1. clean (0001) surface of ruthenium, band of the C-O stretch of CO bonded to Ru (mixed with the C-O stretch of CO bonded to W; 2 modes per cell) at the reacting site after the step W(CO)5* → W(CO)4* + CO* (earlier: W(CO)6 dissociates at its bond to CO), cell area 1.0 nm²: DFT (PBEsol) (remark: the product may have lower forms) d_avg of the bonds involved in the stretching mode 1.159 Å
2. OH/4H-SiC(0001) (1 ML, Si on-top sites), band of the antisymmetric Mo-O stretch of O bonded to Mo (mixed with the Si-O stretch of O bonded to Mo and Si; one mode per cell) at the reacting site after the step O-H* + MoO2Cl2 → O-MoO2Cl* + HCl, cell area 1.0 nm²: rev-vdW-DF2 (remark: an idealized termination; the product may have lower forms) d_avg of the bonds involved in the stretching mode 1.697 Å